Simulation summary

one Ir atom on free-standing pristine monolayer 1T-ZrS2
functional: rev-vdW-DF2 on r2SCAN+rVV10 geometries
remark: not checked against measurements; may not be converged
trans-sheet penetration energy barrier measured from the as-landed position: 1.81 eV